| Formula | System | Theory | Remark | Result |
|---|---|---|---|---|
| gas-phase dissociative ionization e⁻ + Ga(MeCp)Me → Ga(MeCp)⁺ + CH3 + 2 e⁻ | - | r2SCAN-D4//ωB97X-D3(BJ) | not checked against measurements | thermochemical onset at 0 K 8.16 eV |
| H-covered Pd(111) at a coverage of 3.8 H atoms/nm², starting from the clean surface | reaction H(g) → H(surface), surface area of 0.79 nm² per cell | rev-vdW-DF2//r2SCAN+rVV10 | r2SCAN+rVV10 missed its lab check; its electronic state is in doubt; r2SCAN+rVV10's magnetism here may be an artefact | mean energy of reaction for building up this coverage from zero -2.97 eV |
| polar orthorhombic (Pca2_1) Hf0.5Zr0.5O2, Gd on 6.25% of cation sites, Sc on 6.25% of cation sites, compensating O vacancies on 3.12% of O sites | zero stress, single Hf14Zr14Gd2Sc2O62 SQS, single domain, axis 1 ∥ long axis, axis 3 ∥ P (fluorite reference) | LDA | not checked against measurements; the polar phase is strongly distorted | elastic stiffness constant C11 319 GPa; elastic stiffness constant C22 429 GPa; elastic stiffness constant C33 415 GPa; elastic stiffness constant C23 142 GPa; elastic stiffness constant C13 101 GPa; elastic stiffness constant C12 131 GPa |
| gas-phase reaction Mg(CF3)2 → Mg(CF3) + CF3 | - | ωB97M(2)//PBE0-D3(BJ) | not checked against measurements | bond dissociation enthalpy, ΔH_298 261.6 kJ mol⁻¹ |
| reaction of water with Si(OH)3-OGe(OH)3 (SiGe oxide cluster model) that breaks the Si–O bond in aqueous solution | associative pathway in pure water, 3 extra explicit H2O | LC-ωPBE-D3(BJ)/SMD//B3LYP-D4 | this method missed its lab check; in ωB97M-V/SMD it lies below a neighboring minimum, so is no barrier from that side | ΔG_TS1 relative to the sum of the isolated reactants (Si–O bond making, T = 25 °C) 53.4 kJ mol⁻¹; relative Gibbs energy of the third transition state (hydrogen transfer, 25 °C, separated reactants = 0) 65.0 kJ mol⁻¹; G(TS4) − G(separated reactants) for Si-O cleavage at 25 °C 65.4 kJ mol⁻¹ |
| bare TiN(100) surface | C atom (bonded to 3 H and C; 2.8 Å above the adsorbate-free surface's top heavy atom; one of 2 alike) of intact adsorbed tBuCOOH, θ = 0.86 nm⁻² | RPBE ΔSCF on r2SCAN+rVV10 geometries | its lab check passed, but had no case like this; at best metastable, as a reacted form is lower; the hole is probably overscreened in this small cell | binding energy Eb of the carbon 1s level with respect to the Fermi energy after calibration to one experimental line 285.80 eV |
| model native oxide of Cu: Cu2O(100), bridging OH coverage 5.6 per nm² | reaction [C6H6N]* + MoCl5 → Cl* + [C6H6N]MoCl4 at a full inhibitor layer of aniline (bound by aniline + OH* → C6H6N* + H2O; 4.2 per nm²), cell footprint 1.43 nm², gas pressure set to 10 Pa | transition-state theory on optB88-vdW//r2SCAN+rVV10 | not checked against measurements; a surface atom is drawn up, over an unknown barrier; from a constrained structure, not a true saddle; in the adsorbed product the ligand only bridges to the surface; its electronic state is in doubt; other bonds change too; the adsorbed precursor is ionized, so this holds only at about one per cell; with estimated vibrations | common logarithm of the net per-site reaction rate in s⁻¹ at 250 °C, competition from other reactions ignored -13.5; common logarithm of the net per-site reaction rate in s⁻¹ at 400 °C, competition from other reactions ignored -10.5; common logarithm of the net per-site reaction rate in s⁻¹ at 550 °C, competition from other reactions ignored -8.5 |
| gaseous tBuNHNH2 | name: tert-butylhydrazine | ωB97X-D3(BJ) | - | longest N–H bond length 1.017 angstrom; nitrogen–nitrogen distance 1.420 angstrom |
| bare Ru(0001) | C atom (bonded to 3 H and C; one of 2 alike) of intact adsorbed iPrOH, coverage 0.99 per nm² | PBEsol ΔSCF on r2SCAN+rVV10 geometries | not checked against measurements | core-level C 1s binding-energy shift (relative to C bonded to 3 H and C in gaseous iPrOH, after adding the adsorbate-free surface's work function) -1.07 eV |
| SiClN(CH3)2* ⟶ SiN(CH3)2* + Cl* at the Si-terminated (011) facet of PtSi (lattice constants b < a < c) | - | optB88-vdW//rev-vdW-DF2 | the same calculation in rev-vdW-DF2 missed its lab check | energy barrier for the surface reaction from the adsorbed initial state 0.74 eV |
| (30-32) boundary between twin-related grains of WC-type MoP | - | r2SCAN + Landauer transport | this method missed its lab check on pure metals' clean boundaries | resistance–area product (RA) 2.69 fΩ m²; average electron reflection coefficient 63.8 %; Landauer conductance per unit cross-sectional area 0.2368 ×10¹⁵ S/m² |
| pre-reactive complex for the oxidative addition reaction Ru(CO)4 + HI → RuHI(CO)4 in the gas phase | S = 0 | ωB97X-D3(BJ) | - | interatomic distance R(I-H) for the bond cleaved during the reaction 1.62 angstrom; I–H Mayer BO (bond cleaved in the reaction) 0.94; r(Ru–I) for the bond made in the reaction 2.70 angstrom; Mayer bond order (MBO) of the Ru–I bond created during the reaction 0.62; r(Ru–H) for the bond made in the reaction 3.50 angstrom; Mayer bond order (MBO) of the Ru–H bond created during the reaction 0.00 |